{"formula": "Tm-doped antipolar orthorhombic Pbca HfO₂ with 12.5% Tm on the cation sites and 3.12% charge-compensating O vacancies on the O sites", "case": "zero pressure, one Hf₂₈Tm₄O₆₂ SQS", "xc": "DFT-r2SCAN", "remark": "not checked against measurements", "energy relative to the polar Pca21 phase [meV per formula unit]": -3.6}
{"formula": "β-Si3N4(0001) with 6.0 NH2 and 6.0 NH per nm²", "case": "reaction N-SiH(NMe2)2* + NH2 → N-SiH(NH2)(NMe2)* + NMe2 (ligand's substitution by a radical; following N-H* + SiH(NMe2)3 → N-SiH(NMe2)2* + HNMe2; the grafted Si is bonded to one NH of the surface), 1.50 nm² cell", "xc": "r²SCAN+rVV10", "remark": "not checked against measurements; a barrierless path may exist; an electron probably moves on adsorption; the surface has already gained unpaired spins", "activation barrier (from the adsorbed state) [eV]": 0.51}
{"formula": "hexagonal vanadium nitride (VN)", "sg": "P6̄m2", "case": "Mg dissolved, element-rich limits at μ_i = μ_i(pure element) or where a vacancy formation energy reaches zero, other compounds neglected", "xc": "RPBE on r²SCAN geometries", "remark": "not checked against measurements; a structure wasn't relaxed in its final electronic state", "equilibrium activation energy of diffusion as an interstitial, from its most stable site (V-rich) [eV]": 8.37, "equilibrium activation energy of diffusion as an interstitial, from its most stable site (N-rich) [eV]": 10.32}
{"formula": "amorphous In-Zn oxide (In:Zn = 1:1)", "case": "Zn atom (bonded to 3 O; 3.77 Å from the defect) at an O vacancy holding one H (charge -1; as H on metal; the missing O was bonded to 1 In and 2 Zn; nearest metals Zn at 1.7 Å, In at 1.9 Å, Zn at 2.0 Å, Zn at 3.1 Å and Zn at 3.4 Å)", "xc": "DFT-r2SCAN", "remark": "not checked against measurements; a learned potential made the glass; it may ionize in a larger cell; metals trap two of the electrons, and in HSE06 such forms are almost never as stable as charge +1; without the cell's charged background, about 0.2 eV higher per unit of positive charge; with the core hole its sign may differ", "initial-state Zn 1s binding-energy shift (relative to its element's mean in the defect-free film) [eV]": 0.60, "initial-state Zn 1s binding-energy shift (relative to the same atom without the defect) [eV]": 0.01}